DFT results

We ran PET-MAD-S 1.6 (machine-learned potential) on Cd4HgSTe4 in Imm2 and found that its transverse speed of sound in a polycrystal is 1.470 km/s and its elastic Debye temperature is 153.3 K.